Computed values

When the C_Si–C_Si pair in 4H-carborundum (polytype 4H, defect charge +2, local symmetry C1) is calculated with HSE06 at r2SCAN's lattice (remark: the structure may be metastable in r2SCAN; the structure changed as it relaxed; further local modes may be missing), the bond length C-C (the shortest at the defect) is 1.475 Å and the mean distance from C to 3 C neighbours (for the defect's C with the longer distance to its nearest C) is 1.520 Å.

When a Zn atom (bonded to 4 O; 3.32 Å from the defect) at an O vacancy (charge 0; the missing O was bonded to 1 In and 2 Ga; nearest metals Ga at 1.5 Å, In at 1.7 Å, Ga at 2.5 Å, Zn at 3.3 Å and In at 3.4 Å) in low-density a-InGaZnO4 model with ρ = 5.53 g·cm⁻³ is calculated with r2SCAN meta-GGA (remark: not checked against measurements; a learned potential made the glass; with the core hole its sign may differ), the initial-state Zn 1s binding-energy shift (relative to its element's mean in the defect-free film) is -0.19 eV and the initial-state Zn 1s binding-energy shift (relative to the same atom without the defect) is -0.15 eV.

We ran r2SCAN with semicore states on an In atom (bonded to 6 O at 2.06 to 2.31 Å) in amorphous phase of In-Ga-Zn-O with 2:3:1 cation stoichiometry (defect-free, melt-quenched sample 2) (remark: such values missed their lab check, which had only other elements; a learned potential made the glass; the sign means little, as η is near 1) and found that its quadrupole coupling C_Q of ¹¹⁵In is -216 MHz.

When gaseous InMe2(NiPr2) is calculated with PBE0-D3(BJ), the dipole moment is 0.33 D, the HOMO energy is -5.62 eV, the calculated HOMO-LUMO gap is 5.09 eV, the zero-point energy is 696.1 kJ/mol, the standard entropy at 298 K is 531 J/(mol K) and the harmonic wavenumber of the strongest infrared band is 3114 cm-1.